Simulation summary

Zn-for-Si substitution at the (011) twin interface in MnP-type NiSi, Si substitutional site, 2.0 Å off the boundary plane, 1 solute/0.66 nm² by r²SCAN (remark: not checked against measurements) -> impurity segregation energy with respect to a substitutional lattice site in bulk NiSi (negative if bound) 0.11 eV